Computed values

Formula	Space group	System	Functional	Remark	Result
CuSi23O48	C2, #5	-	r2SCAN0	the magnetic order is undecided	site magnetic moment (max.) 1.21 μ_B; magnetization 0.04 T
Ba3OTe2	Pnma, #62	-	hybrid DFT (HSE06)	-	theoretical direct band gap 2.46 eV; theoretical energy gap including spin-orbit interaction 2.29 eV
chalcopyrite CaGeN2	-	-	DFT (r2SCAN)	-	electronic dielectric permittivity ε_el (r2SCAN meta-GGA) 5.20
Sc2CaO4	Pnma, #62	-	DFT (r2SCAN)	-	self-trapped electron level depth 0.79 eV; energy gain on self-trapping of an excess electron 0.13 eV; depth of the small electron polaron state localised on scandium 0.79 eV
Ga2Mg4Ca	P42/mnm, #136	-	DFT (r2SCAN)	-	mean atomic volume 22 A^3/atom
MgMo2O4	Fd-3m	gap: HSE06, wavelength: 589, thickness: 500	r2SCAN+U with independent particles and HSE06's gap, at 589 nm	-	refractive index n at 589 nm (below the direct band gap) 2.30; optical birefringence at λ = 589 nm (provided ħω is below the direct bandgap) 0.012
AlNbTi2B8	P6/mmm, #191	-	DFT (r2SCAN)	-	mean atomic volume 9 A^3/atom
Al3Mn4	C2/m, #12	-	DFT (r2SCAN)	-	mean atomic volume 14 A^3/atom
AlNaP2S6	Fdd2, #43	-	r2SCAN+rVV10	-	mean atomic volume 23 A^3/atom
VSCl	C2/m	-	r2SCAN+D4	-	formation energy -1.4 eV/atom
ErCoSi	Pnma	-	DFT (r2SCAN)	4f moments left out	site magnetic moment (max.) 0.96 μ_B; magnetization 0.00 T; spin polarization ratio at the Fermi energy (absolute value) 0.00 %; energy of the lowest non-ferromagnetic order relative to the ferromagnetic state -26 meV per magnetic atom
Sc3S4	C2/m	(201) surface	DFT (r2SCAN)	-	E_surf 0.6 J m⁻²
CoCr2Se4	C2/m	-	r2SCAN+rVV10	-	formation energy -0.7 eV/atom
LaYS3	P21/m	-	DFT (r2SCAN)	-	K_0 77 GPa
NbTaSnO6	Cm, #8	-	DFT (r2SCAN)	-	formation energy -2.6 eV/atom
HfTl2Te3	P21/m, #11	-	r2SCAN+rVV10	-	total magnetic moment per atom 0.0 μB per atom
ordered Mg0.8Hg0.2S(11-23) surface	R3m, #160	-	r2SCAN+rVV10	-	E_surf 0.8 J m⁻²
SrCrO4	P21/c	-	DFT (r2SCAN)	-	K_0 61 GPa
ordered Ga0.2Al0.8Sb(010) surface	Imm2, #44	-	band alignment in G0W0 (on r2SCAN's bands)	-	G₀W₀ ionization energy (IE) of the lowest-energy facet 5.61 eV; EA (G0W0, most stable surface) 3.83 eV
Tl2Hf5C3(01-18) surface	R-3m, #166	-	DFT (r2SCAN)	-	E_vac − E_F 3.5 eV
FeCeGe3	I4mm, #107	neutral missing Fe atom (v_Fe), Fe-rich growth conditions	DFT (r2SCAN)	-	formation energy 0.9 eV
Sr7ZnAl16Si16O64	P1	-	DFT (r2SCAN)	-	mean atomic volume 14 A^3/atom
inverse spinel SnZn2O4(101) surface	Imma, #74	-	the study of adsorption in HSE06+D4 (starting from r2SCAN's structures)	-	HSE06-D4 adsorption energy of OH 1.17 eV
BaSeO3	P21/m, #11	-	hybrid DFT (HSE06)	-	theoretical bandgap 5.3 eV